Simulation summary

When a bilayer of α-In2Se3-type Al2Se3 (fourfold side down) on α-In2Se3-type Al2Se3 (fourfold side up) in AcBbA AbBcA stacking (stacking listed bottom to top, anions in uppercase) is calculated with rev-vdW-DF2 (remark: not checked against measurements; sensitive to the choice of valence shells), the ΔE_stack vs. AcBbA BcCaB is 68.38 meV per unit cell and the interlayer spacing d (between the facing atomic planes) is 3.897 Å.